- bare amorphous InGaZnO4, Cl atom (bonded to In, and to In of the surface) of intact adsorbed InCl3, coverage 0.86 per nm²: r2SCAN+rVV10 (remark: one small patch, and a learned potential made the glass) Cl–In bond length 2.50 Å, chlorine–indium bond distance to the surface 2.63 Å, height above the topmost non-hydrogen atom of the adsorbate-free surface 0.9 Å
- a-SiO2 functionalized with OH at 4.1 groups/nm², Cl atom (bonded to In; accepting an H bond from O) of intact adsorbed InCl3, adsorbed at a surface density of 0.69 × 10¹⁴ per cm²: r2SCAN+rVV10 (remark: one small patch, and a learned potential made the glass; the surface is metastable, as it has a lower form) Cl–In bond length 2.38 Å, length of the hydrogen bond accepted from oxygen, measured between H and the acceptor 2.22 Å, height above the topmost non-hydrogen atom of the adsorbate-free surface 1.7 Å
- gaseous chlorodimethylindium (InMe2Cl), Cl atom (bonded to In), isolated molecule: r2SCAN+rVV10 Cl–In bond length 2.38 Å